Calculated properties

Task: estimate the DFT-HSE06 result for monoclinic CuO (space group C2/c) (remark: without spin-orbit coupling).
Answer: assured density-of-states mass of the holes in HSE06 1.49 mₑ

Task: estimate the DFT-HSE06 result for rhombohedral germanium(II) selenide.
Answer: assured density-of-states mass of the holes in HSE06 1.42 mₑ